[DFT-r2SCAN] ScMgNb (No. 129): field gradient Vzz (Sc) = -0.19 ×10²¹ V/m², field gradient's asymmetry (Sc) = 0.00, quadrupole coupling size (Sc) = 1.01 MHz, highest NQR line (Sc) = 0.216 MHz, field gradient Vzz (Mg) = -0.33 ×10²¹ V/m², field gradient's asymmetry (Mg) = 0.00
[DFT-r2SCAN] CeY2UO8 (No. 47): field gradient Vzz (Ce) = -9.53 ×10²¹ V/m², field gradient's asymmetry (Ce) = 0.26, field gradient Vzz (Y) = 2.16 ×10²¹ V/m², field gradient's asymmetry (Y) = 0.06, field gradient Vzz (U) = -9.62 ×10²¹ V/m², field gradient's asymmetry (U) = 0.21
[r2SCAN+rVV10] FrAuSe2 (No. 127): field gradient Vzz (Fr) = 13.5 ×10²¹ V/m², field gradient's asymmetry (Fr) = 0.00, field gradient Vzz (Se) = -39.6 ×10²¹ V/m², field gradient's asymmetry (Se) = 0.11
[DFT-r2SCAN] ScMnPt6 (P4/mmm): field gradient Vzz (Sc) = -0.25 ×10²¹ V/m², field gradient's asymmetry (Sc) = 0.00, quadrupole coupling size (Sc) = 1.31 MHz, highest NQR line (Sc) = 0.281 MHz, field gradient Vzz (Mn) = 0.07 ×10²¹ V/m², field gradient's asymmetry (Mn) = 0.00
[DFT-r2SCAN] FePd5Se (No. 123): field gradient Vzz (Fe) = 3.72 ×10²¹ V/m², field gradient's asymmetry (Fe) = 0.00, field gradient Vzz (Se) = 3.42 ×10²¹ V/m², field gradient's asymmetry (Se) = 0.00
[r2SCAN+rVV10] Sr2CuZn (No. 160): field gradient Vzz (Cu) = 3.85 ×10²¹ V/m², field gradient's asymmetry (Cu) = 0.00, quadrupole coupling size (Cu) = 20.5 MHz, highest NQR line (Cu) = 10.2 MHz, field gradient Vzz (Zn) = 5.25 ×10²¹ V/m², field gradient's asymmetry (Zn) = 0.00
[DFT-r2SCAN] Ba2Ag2NiO2Se2 (No. 139): field gradient Vzz (Ni) = 15.2 ×10²¹ V/m², field gradient's asymmetry (Ni) = 0.00, quadrupole coupling size (Ni) = 59.4 MHz, highest NQR line (Ni) = 29.7 MHz, field gradient Vzz (O) = 9.46 ×10²¹ V/m², field gradient's asymmetry (O) = 0.27
[DFT-r2SCAN] Cs2SiF6 (Fm-3m): field gradient Vzz (Cs) = 0.00 ×10²¹ V/m², field gradient Vzz (Si) = 0.00 ×10²¹ V/m², field gradient Vzz (F) = 11.1 ×10²¹ V/m², field gradient's asymmetry (F) = 0.00
[DFT-r2SCAN] V2Pd3Pt4 (C2/m): field gradient Vzz (V) = 0.83 ×10²¹ V/m², field gradient's asymmetry (V) = 0.86, quadrupole coupling size (V) = 1.04 MHz, highest NQR line (V) = 0.206 MHz
[r2SCAN+rVV10] C10H8I2N2Zn (C2/c): field gradient Vzz (N) = -6.30 ×10²¹ V/m², field gradient's asymmetry (N) = 0.02, quadrupole coupling size (N) = 3.11 MHz, highest NQR line (N) = 2.35 MHz, field gradient Vzz (Zn) = -3.57 ×10²¹ V/m², field gradient's asymmetry (Zn) = 0.58
[DFT-r2SCAN] AcMg2Au (No. 63): field gradient Vzz (Ac) = 19.4 ×10²¹ V/m², field gradient's asymmetry (Ac) = 0.34, field gradient Vzz (Mg) = 0.72 ×10²¹ V/m², field gradient's asymmetry (Mg) = 0.95, quadrupole coupling size (Mg) = 3.48 MHz, highest NQR line (Mg) = 0.928 MHz
[r2SCAN+rVV10] CuN3 (cuprous azide) (No. 141): field gradient Vzz (Cu) = -7.44 ×10²¹ V/m², field gradient's asymmetry (Cu) = 0.69, quadrupole coupling size (Cu) = 39.6 MHz, highest NQR line (Cu) = 21.3 MHz